According to GGA-PBEsol, Ba2CuSe3 [P-6] has an average volume per atom of 38.5 Å^3/atom.